| crystal | symmetry | system | functional | remark | E_surf [J/m2] | experiment |
|---|---|---|---|---|---|---|
| ordered Hf0.5Zr0.5C | R-3m, #166 | (10-10) slab, slab thickness = 5.7 Å | DFT-LDA | doubtful: it includes the strain energy of another functional's geometry | 4.19 | - |
| half-Heusler PtTiGe | F-43m, #216 | (110) slab, slab thickness = 10.5 Å | DFT-LDA | doubtful: it includes the strain energy of another functional's geometry | 2.27 | - |
| rocksalt cadmium monosulfide | - | (110) slab, slab thickness = 9.5 Å | PET-OMAD-S (machine-learned potential) | - | 0.74 | - |
| HfSnO4 | Cmmm | (100) surface, 13.4 Å film | rSCAN | doubtful: it includes the strain energy of another functional's geometry | 1.21 | - |
| monoclinic AlGaO3 | C2/m, #12 | (100) slab, slab thickness = 5.8 Å | GGA-PBEsol | - | 0.72 | - |
| HfTi4N5 | Immm | (001) surface, 22.7 Å film | PET-MAD-S 1.6 (machine-learned potential) | - | 3.03 | - |
| wurtzite ZnTe | P63mc | (11-20) surface, 4.3 Å film | DFT-LDA | doubtful: it includes the strain energy of another functional's geometry | 0.42 | ZnTe (F-43m): surface energy 0.56 J/m² ((110) face, fracture energy, fracture experiments) |
| Al3CuNi | P3m1, #156 | (11-20) slab, slab thickness = 6.1 Å | GGA-PBEsol | - | 1.57 | - |
| In2Al3As5 | R3m | (11-20) surface, 8.3 Å film | GGA-PBEsol | - | 0.64 | - |
| Zn3Sc | P63/mmc, #194 | (0001) slab, slab thickness = 8.6 Å | GGA-PBE | doubtful: it includes the strain energy of another functional's geometry | 0.99 | - |
| ferroelectric LiTaO3 | R3c | (11-20) surface, 10.3 Å film | GGA-PBE | doubtful: it includes the strain energy of another functional's geometry | 1.12 | - |
| Sn3SiGeC3 | R3m, #160 | (11-20) slab, slab thickness = 3.6 Å | GGA-PBE | - | 0.44 | - |
| CuBS2 | I-42d | (110) surface, 7.1 Å film | DFT-LDA | doubtful: it includes the strain energy of another functional's geometry | 0.75 | - |
| wurtzite CdTe | P63mc | (11-20) surface, 6.9 Å film | GGA-PBEsol | - | 0.25 | - |
| CaSrPBr | P4/mmm, #123 | (110) slab, slab thickness = 6.1 Å | GGA-PBE | doubtful: it includes the strain energy of another functional's geometry | 0.26 | - |
| NbTiGe2 | Cmmm, #65 | (010) slab, slab thickness = 9.4 Å | PW91 | doubtful: it includes the strain energy of another functional's geometry | 0.95 | - |
| CrW2NbP2 | P4mm, #99 | (110) slab, slab thickness = 9.0 Å | r2SCAN meta-GGA | doubtful | 1.65 | - |
| zinc-blende GaP | F-43m | (110) surface, 9.6 Å film | r2SCAN meta-GGA | doubtful: it includes the strain energy of another functional's geometry | 0.91 | surface energy 1.9 J/m² (zinc-blende, (110) face) |
| Zn3SSe2 | P3m1 | (11-20) surface, 4.0 Å film | PET-OMAD-S (machine-learned potential) | - | 0.34 | - |
| TaW2Mo2 | C2/m | (100) surface, 19.4 Å film | r2SCAN meta-GGA | - | 3.66 | - |
| ordered Ga0.6Al0.4P | R3m, #160 | (11-20) slab, slab thickness = 3.9 Å | GGA-PBEsol | - | 0.74 | - |
| Re3N | P-6m2 | (11-20) surface, 7.0 Å film | GGA-PBEsol | - | 4.09 | - |
| TiNbN2 | P3m1, #156 | (11-20) slab, slab thickness = 8.0 Å | PET-MAD-S 1.6 (machine-learned potential) | - | 1.64 | - |
| SnS2 (stannic sulfide) | I-42d, #122 | (110) slab, slab thickness = 15.2 Å | rVV10 | doubtful: it includes the strain energy of another functional's geometry | 0.65 | - |
| MoP (molybdenum monophosphide) | P-6m2, #187 | (11-20) slab, slab thickness = 9.6 Å | SevenNet-l3i5 (machine-learned potential) | - | 1.68 | - |
| Zr3CN2 | I4/mmm, #139 | (001) slab, slab thickness = 20.8 Å | PET-MAD-S 1.6 (machine-learned potential) | - | 1.29 | - |
| o-hafnium(IV) oxide | Pca21, #29 | (100) slab, slab thickness = 10.5 Å | SevenNet-l3i5+D3(BJ) (machine-learned potential) | - | 1.56 | - |
| hcp elemental rhodium | P63/mmc, #194 | (0001) slab, slab thickness = 8.7 Å | GGA-PBEsol | - | 2.32 | - |
| In3AsSb2 | I-4m2, #119 | (100) slab, slab thickness = 9.0 Å | WC | doubtful: it includes the strain energy of another functional's geometry | 0.43 | - |
| PdTe2 (palladium ditelluride) | P-3m1, #164 | (10-10) slab, slab thickness = 14.2 Å | PET-MAD-S 1.6 (machine-learned potential) | - | 0.32 | - |
| NaLi2H3 | P-3m1 | (10-10) surface, 13.1 Å film | MS2 | doubtful: it includes the strain energy of another functional's geometry | 0.72 | - |
| Mo2WNb2 | Fmm2, #42 | (010) slab, slab thickness = 6.8 Å | GGA-PBE | - | 2.71 | - |